{"compound": "hydroxylated (101) surface of α-cristobalite SiO₂, 4.9 OH nm⁻², all single silanols", "system": "reaction O-HfCl3* + NH3 → O-HfCl2(NH2)* + HCl (co-reactant's ligand exchange; following O-H* + HfCl4 → O-HfCl3* + HCl; the grafted Hf is bonded to one O and one OH of the surface), cell cross-section 1.63 nm² parallel to the surface", "method": "transition-state theory on r²SCAN+rVV10", "remark": "this method missed its lab check on barriers; the products lie above the transition state; the saddle may be that of another motion", "log10(rate/s⁻¹) per free site from the gas at 1 Torr, 300 °C": -1.9, "log10(rate/s⁻¹) per free site from the gas at 1 Torr, 400 °C": -1.0, "common logarithm of the rate constant in s⁻¹ for the adsorbed reactant to cross the barrier at 100 °C": -9.3, "common logarithm of the rate constant in s⁻¹ for the adsorbed reactant to cross the barrier at 200 °C": -4.3, "common logarithm of the rate constant in s⁻¹ for the adsorbed reactant to cross the barrier at 300 °C": -1.0, "common logarithm of the rate constant in s⁻¹ for the adsorbed reactant to cross the barrier at 400 °C": 1.3}
{"compound": "strained Si(001)-2x1:H (−1.5% in-plane, negative for compression)", "system": "reaction GeH4(g) + H* → GeH3* + H2(g) (exchange with a surface group; the molecule's Ge atom gives one of its own H atoms to the leaving group, and takes the surface's) at a surface Si atom, cell cross-section 2.29 nm² parallel to the surface", "method": "transition-state theory on rev-vdW-DF2//r²SCAN+rVV10", "remark": "not checked against measurements; a lower path may exist", "log10(rate/s⁻¹) per free site from the gas at 1 Torr, 400 °C": -8.4, "log10(rate/s⁻¹) per free site from the gas at 1 Torr, 600 °C": -5.3, "log10(rate/s⁻¹) per free site from the gas at 1 Torr, 800 °C": -3.2, "log10(rate/s⁻¹) per free site from the gas at 1 Torr, 1000 °C": -1.8}
{"compound": "Si0.5Ge0.5(100)-(2×1), with one H on each dimer atom", "system": "etch step (*Si)2(*SiH)GeF + HF(g) → (*Si)2GeF2 + *SiH2 (HF breaking the Ge-Si dimer bond), at a site where one Ge atom starts bonded to F at 1.76, Si at 2.40, Si at 2.41, Si at 2.45 Å, 1.22 nm² cell", "method": "transition-state theory on rev-vdW-DF2//r²SCAN+rVV10", "remark": "r2SCAN+rVV10 missed its lab check on barriers; one random arrangement of the alloy", "log10(rate/s⁻¹) per free site, from the gas at 1 Torr and 25 °C": -13.4, "log10(rate/s⁻¹) per free site, from the gas at 1 Torr and 250 °C": -6.3, "log10(rate/s⁻¹) per free site, from the gas at 1 Torr and 600 °C": -2.4, "lg(k/s⁻¹) at 25 °C, reactant already adsorbed": -10.1, "lg(k/s⁻¹) at 250 °C, reactant already adsorbed": -0.3, "lg(k/s⁻¹) at 600 °C, reactant already adsorbed": 4.9}